Simulation summary

[r2SCAN] silicon, (O(i)–F(i)) defect complex, defect charge -1, Cs point symmetry: mean bond length d_O–Si from the defect O to its 2 nearest Si atoms (64-atom host supercell, 1×1×1 k-mesh) = 1.645 Å, d(F–Si) at the defect (64-atom host supercell, 1 k-point) = 1.845 Å, net μ_spin = 0 μ_B